Computed values

We ran HSE06 hybrid DFT on a Si–Mg defect pair (Si_{Al}–Mg_{Al}) in AlN (q = +1, S = 1/2, approximately C1 symmetry) and found that its total spin population on the Al atoms is -0.01 electrons, its total spin population on the Mg atoms is 0.02 electrons, its total spin population on the N atoms is 0.98 electrons and its total spin population on the Si atoms is 0.00 electrons.

When a Zr–Mg defect pair (Zr_{Al}–Mg_{Al}) in α-Al2O3 (q = -1, S = 1/2, approximately C1 symmetry) is calculated with HSE06 hybrid DFT, the total spin population on the Al atoms is 0.03 electrons, the total spin population on the Mg atoms is 0.00 electrons, the total spin population on the O atoms is 0.26 electrons and the total spin population on the Zr atoms is 0.70 electrons.